First-principles data

Within r2SCAN+rVV10//rev-vdW-DF2, the reaction Mo(CH3NCH2)(N(CH3)2)3* → Mo(N(CH3)2)3* + CH3NCH2* on Mo(110) (remark: the same calculation in rev-vdW-DF2 missed its lab check) is found to have a forward barrier Ea,fwd, referenced to the adsorbed reactant of 0.47 eV.
the reaction MoF* → Mo* + F* on Mo/Si-terminated tetragonal MoSi2(110) was studied in optB88-vdW//rev-vdW-DF2 (remark: the same calculation in rev-vdW-DF2 missed its lab check), where its forward barrier Ea,fwd, referenced to the adsorbed reactant equals 0.92 eV.
Within rev-vdW-DF2, H abstraction from CH3OH* to give CH2OH* and H* on Ru(10-15) bearing 1.8 PhEt per nm² (1.69 nm² cell, PhEt: ethylbenzene) (remark: this method missed its lab check on clean surfaces' barriers) is found to have a forward barrier Ea,fwd, referenced to the adsorbed reactant of 0.49 eV and an Ea of the reverse step, with the products adsorbed apart as the reference of 0.82 eV.
Within optB88-vdW//rev-vdW-DF2, the reaction Al(hfac)(CH3)* → Al(CH3)* + hfac* on Cu(111) (hfac: hexafluoroacetylacetonate) (remark: the same calculation in rev-vdW-DF2 missed its lab check; the top lies below the separated reactants or products) is found to have a forward barrier Ea,fwd, referenced to the adsorbed reactant of 1.63 eV.
Within RPBE//rev-vdW-DF2, decomposition of surface-bound Si3H8 to SiH3SiH2* and SiH3* on Ru/Si-terminated CsCl-type RuSi (110) (remark: an adsorbate has partly split; the barrier may be too low, as DFT didn't follow the whole path; it probably has a faster way to split) is found to have a forward barrier Ea,fwd, referenced to the adsorbed reactant of 1.13 eV.
Within r2SCAN+rVV10//rev-vdW-DF2, the reaction Al(CH3)3* → Al(CH3)2* + CH3* on Al/Ni-terminated NiAl(110) (remark: the same calculation in rev-vdW-DF2 missed its lab check) is found to have a forward barrier Ea,fwd, referenced to the adsorbed reactant of 0.06 eV and an apparent activation barrier, referenced to the gas-phase reactant of -1.02 eV.
splitting of BH2OC(CH3)(CHC(CH3)(O))* on Ir(211) into co-product adsorbates acetylacetonate (acac*) and BH2* (acac: acetylacetonate) was studied in optB88-vdW//rev-vdW-DF2 (remark: the same calculation in rev-vdW-DF2 missed its lab check; a bond is so stretched that an adsorbate may be little more than its pieces; the barrier may be far too high, as the path may not begin at the reactant's lowest pose; the saddle is mainly another motion than the bond's breaking; further bonds break past the saddle), where its forward barrier Ea,fwd, referenced to the adsorbed reactant equals 0.91 eV.
Within optB88-vdW//rev-vdW-DF2, the reaction Al(Me-amd)* → Al* + Me-amd* on Al/Sc-terminated Al3Sc(111) (Me-amd: N,N'-dimethylacetamidinate) (remark: the same calculation in rev-vdW-DF2 missed its lab check) is found to have a forward barrier Ea,fwd, referenced to the adsorbed reactant of 0.45 eV.
cyclo[C(CHCH2)CHCHCHCH]* + * → cyclo[C(CHCH)CHCHCHCH]* + H* over Rh(111) was studied in RPBE//rev-vdW-DF2, where its forward barrier Ea,fwd, referenced to the adsorbed reactant equals 0.66 eV.
the reaction NiCp(NO)* → Ni(cyclo[CCHCHCHCH])(NO)* + H* on Si-terminated NiSi2(111) was studied in rev-vdW-DF2 (remark: this method missed its lab check; the barrier may be too low, as DFT didn't follow the whole path), where its forward barrier Ea,fwd, referenced to the adsorbed reactant equals 1.26 eV and its apparent activation barrier, referenced to the gas-phase reactant equals -0.28 eV.
the dissociation of Ta(NH)I4* into TaNI4* and H* on N-terminated ε-TaN(10-11) was studied in r2SCAN+rVV10//rev-vdW-DF2 (remark: the same calculation in rev-vdW-DF2 missed its lab check; only an estimate, as no saddle converged; further bonds break past the saddle), where its forward barrier Ea,fwd, referenced to the adsorbed reactant equals 0.83 eV.
Within optB88-vdW//rev-vdW-DF2, the reaction Al(C2H5)3F* → Al(C2H5)2F* + C2H5* on Al/Rh-terminated RhAl(110) (remark: the same calculation in rev-vdW-DF2 missed its lab check; a bond is so stretched that an adsorbate may be little more than its pieces) is found to have a forward barrier Ea,fwd, referenced to the adsorbed reactant of 0.09 eV.
Within rev-vdW-DF2, the reaction CH2C* → CHC* + H* on Si-terminated MnP-type RhSi(011) (axes b < a < c) (remark: this method missed its lab check) is found to have a forward barrier Ea,fwd, referenced to the adsorbed reactant of 1.13 eV.
Within r2SCAN+rVV10//rev-vdW-DF2, the reaction Ir(C2H4)(Cp)* → Ir(Cp)* + C2H4* on Al/Ir-terminated IrAl(110) (remark: the same calculation in rev-vdW-DF2 missed its lab check) is found to have a forward barrier Ea,fwd, referenced to the adsorbed reactant of 1.39 eV.
the reaction Cu(hfac)2* → Cu(hfac)* + hfac* on Al-terminated θ-CuAl2(001) precovered with 2.7 C2H5 per nm² (1.83 nm² cell, hfac: hexafluoroacetylacetonate) was studied in rev-vdW-DF2 (remark: this method missed its lab check on clean surfaces' barriers; the surface itself rearranges; it may split as it lands; DFT didn't follow the whole path), where its forward barrier Ea,fwd, referenced to the adsorbed reactant equals 0.35 eV.
the surface reaction SiHCH3(a) → SiCH3(a) + H(a) on the Si termination of TiSi(210) (unit cell axes b < c < a) was studied in r2SCAN+rVV10//rev-vdW-DF2 (remark: the same calculation in rev-vdW-DF2 missed its lab check), where its forward barrier Ea,fwd, referenced to the adsorbed reactant equals 0.66 eV.
Within optB88-vdW//rev-vdW-DF2, the reaction BC* → B* + C* on Si-terminated C54-TiSi2(111) (remark: the same calculation in rev-vdW-DF2 missed its lab check; the saddle has no imaginary mode on a rigid slab; the surface itself rearranges) is found to have a forward barrier Ea,fwd, referenced to the adsorbed reactant of 1.65 eV.
Within r2SCAN+rVV10//rev-vdW-DF2, the surface reaction SiH3CH3_ads → SiH2CH3_ads + H_ads on CoSi(100), Co/Si termination (remark: the same calculation in rev-vdW-DF2 missed its lab check; it probably has a faster way to split; the slab's lower magnetic state isn't used) is found to have a forward barrier Ea,fwd, referenced to the adsorbed reactant of 0.23 eV and an apparent activation barrier, referenced to the gas-phase reactant of -1.25 eV.
Within r2SCAN+rVV10//rev-vdW-DF2, Ta(CH3)2(a) → Ta(CH2)(CH3)(a) + H(a) on the Si-terminated (10-12) face of TaSi2 (remark: the same calculation in rev-vdW-DF2 missed its lab check; the barrier may be too low, as DFT didn't follow the whole path) is found to have a forward barrier Ea,fwd, referenced to the adsorbed reactant of 0.87 eV.